Simulation summary

HfTe [P4/nmm, tetragonal] by r2SCAN+D3(BJ) -> formation energy -0.8 eV atom⁻¹
TaSn2 [I4/mcm, tetragonal] by DFT (PBEsol) -> DOS near EF (about ±0.2 eV) 0.577 states/eV per atom
A15 V3Ge [Pm-3n], Be substituting for Ge, 1 in 8 by HISS -> DOS near EF (about ±0.4 eV) 0.850 states/eV per atom
Y2Se3 [C2/m, monoclinic] by TM -> computed largest energy gap near the Fermi level 1.352 eV, computed highest occupied to lowest unoccupied eigenvalue gap 1.352 eV